DFT results

At the DFT-r2SCAN level, the (120) surface plane of HfZrCu [Fmmm] shows a work function of 3.68 eV. At the DFT-r2SCAN level, the (11-20) surface of LaS [P63/mmc] shows a work function of 2.13 eV. In the lab, LaS (phase not stated) shows a work function of 4.15 eV (1700 K, thermionic emission). At the DFT-r2SCAN level, the (110) surface plane of Cr3Ga [Fm-3m] shows a work function of 4.59 eV. According to DFT-r2SCAN, the (310) surface of γ′-Fe4N [Pm-3m] has a work function of 4.08 eV. At the DFT-r2SCAN level, the (132) surface plane of CoNi2Si6 [Immm] (no spin) shows a work function of 4.94 eV. At the DFT-r2SCAN level, the (110) surface plane of Cu6Sn4Si6P12S [I-43m] shows a work function of 4.95 eV. According to DFT-r2SCAN, the (106) surface plane of Hf2Nb9Tc [P4/mmm] has a work function of 4.52 eV. At the r2SCAN+rVV10 level, the (2-1-12) surface plane of Sr6CaY2O9 [P-31m] shows a work function of 3.18 eV.